First-principles data

NiCuAl2 (space group P4/mmm), (110) surface, 8.2 Å film by HSE06 hybrid DFT → computed bandgap energy 0.00 eV
Ba2SrS3 (space group P-3m1), (10-10) surface, 11.4 Å film by HSEsol → computed bandgap energy 2.11 eV
PtAuAgZn (space group No. 99), (110) surface, 6.1 Å slab by r2SCAN+SOC → computed bandgap energy 0.00 eV
Ti2TaSi6 (space group C222), (001) surface, 13.1 Å film by HSE03 → computed bandgap energy 0.00 eV
Sr2Pb (space group Pnma), (001) surface, 20.2 Å film by r2SCAN meta-GGA (remark: doubtful: the gap is so narrow that the bands may be crossed or inverted) → computed bandgap energy 0.11 eV
BaAuAl2Ge (space group I4mm), (100) surface, 11.1 Å film by HSE06 hybrid DFT → computed bandgap energy 0.00 eV
Pb2SnS3, (100) film, about 8 Å thick ({110} on the underlying cubic axes), with Cd for the outermost Pb by HISS+SOC → computed bandgap energy 1.62 eV
LuSbO4 (space group No. 125) by DFT (PBEsol) → computed bandgap energy 1.87 eV